First-principles data

AgCl2Cu (P3m1), +3.6% biaxial strain in (0001), no Poisson relaxation by GFN1-xTB (tight binding) → electron effective mass 0.76 m0
Al4As2GaP3 (Imm2), under biaxial strain of +3% in the (001) plane by DFT-PBE → electron effective mass 0.41 m0
La2LuO6Y (P3m1), -3% biaxial strain in (0001), no Poisson relaxation by DFT-PBEsol → electron effective mass 1.37 m0
Sc3InAlN5 (I4mm), +2% biaxial strain in the (110) plane by DFT-PBE → electron effective mass 0.26 m0
ZrSiO4 (Cmmm), on the lattice of ZrGeO4 by DFT-PBE → electron effective mass 0.45 m0
CdGe2O7Sn (C2) by LAK → electron effective mass 0.28 m0
Ge2GaSbTe5 (Cm) by DFT (r2SCAN) (remark: doubtful: the gap is so narrow that the bands may be inverted) → electron effective mass 0.15 m0
PSi, 2D slab by DFT-PBEsol → electron effective mass 0.25 m0
Mo4Se7S, sheet, +2% biaxial strain in its plane by PW91 → electron effective mass 0.48 m0
HfO6Sr2Ti (Pmm2) by DFT-PBEsol (remark: doubtful) → electron effective mass 1.65 m0
NbO10Ta3 (Pm), under biaxial strain of +3.6% in the (001) plane by DFT (r2SCAN) → electron effective mass 1.28 m0
Hf4O7S (P1), uniaxial strain ε = -1% along [010] by DFT (LDA) (remark: doubtful) → electron effective mass 1.02 m0
Mo2SSe3 (Imm2), under biaxial strain of +1% in the (010) plane by rev-vdW-DF2 → electron effective mass 0.66 m0
NaPSn (P6_3mc) by DFT-PBE → electron effective mass 0.28 m0
HfO9Pb3TiZr (P3m1) by DFT-PBE → electron effective mass 1.46 m0
AlB2N3 (Imm2) by DFT-PBE → electron effective mass 0.41 m0
Cd3Mg2O8Sn3 (C2) by DFT (LDA) → electron effective mass 1.12 m0
MgCdZnS3 (P3m1), +2.4% biaxial strain in the (0001) plane, other dimensions held by DFT-PBEsol → electron effective mass 0.16 m0
AlPb2TaO6 (Pmm2) by DFT (r2SCAN) (remark: doubtful) → electron effective mass 0.55 m0
N11Na3V6 (P4bm), 2.5 GPa by DFT-PBEsol → electron effective mass 1.44 m0
LiAgIn2Se4 (I-4) by PBE+D3 → electron effective mass 0.11 m0
calcite (CCaO3), +0.75% [1-100]/[0001] shear strain by DFT (r2SCAN) (remark: doubtful) → electron effective mass 1.79 m0
Ga2Al2PAs3 (Cm), -1% uniaxial strain along [100] by PBE+D4 → electron effective mass 0.09 m0
Ga2LaO6Y (P4/mmm) by rSCAN → electron effective mass 0.58 m0
Cl4MgZn (P-4m2), uniaxial strain ε = +1% along [110] by rev-vdW-DF2 → electron effective mass 0.44 m0
Y2GeHfO7 (Cm) by DFT-PBE → electron effective mass 0.49 m0
HgZnPI (Pmm2) by DFT (LDA) → electron effective mass 0.15 m0
orthorhombic BF4Na by PBE+D3(BJ) → electron effective mass 0.63 m0
Al2InN6Y3 (P3m1) by DFT-PBE → electron effective mass 0.26 m0
HgInGaTe4 (Aem2) by mBJ (remark: doubtful) → electron effective mass 0.14 m0
Cu2HgSiTe4 (Aem2) by r2SCAN+D3(BJ) → electron effective mass 0.06 m0
ZrHfO4 (Pmmn) by revTPSS → electron effective mass 0.92 m0